GGA-PBEsol gives ordered Mg₀.₅Zn₀.₅O [#122] (-0.75% biaxial strain in the (001) plane) a static k value of 7.
GGA-PBEsol gives 36H-silicon carbide (+1% biaxial strain in the (0001) plane) a static k value of 11. As measured, unstrained SiC (4H, P63mc) has a static permittivity of 9.66 (300 K).
GGA-PBEsol gives Sr₂MgSe₃ [#164] a static k value of 14.
GGA-PBEsol gives ordered Cs₀.₅Rb₀.₅BaP [#115] (remark: doubtful) a static k value of 12.
GGA-PBEsol predicts that Ca₄PdS₆ [#167] (remark: doubtful) has a static k value of 30.
GGA-PBEsol gives wurtzite magnesia [#186] a static k value of 6. Experimentally, MgO (phase not stated) has a static permittivity of 9.65 (298 K, 10 kHz to 1 MHz).
GGA-PBEsol gives LiLuTe₂ [#166] a static k value of 20.
N12 predicts that AuRhS₂ [#194] (remark: doubtful) has a static k value of 14.
GGA-PBEsol predicts that Sr₃Ga₃Ge₂TaO₁₄ [#150] has a static k value of 16.
GGA-PBEsol predicts that TlSbF4 [C2] has a static k value of 12.
GGA-PBEsol predicts that InGaB2N4 [P3m1] (remark: doubtful) has a static k value of 14.
GGA-PBEsol predicts that NaAg₂ScCl₆ [#146] has a static k value of 10.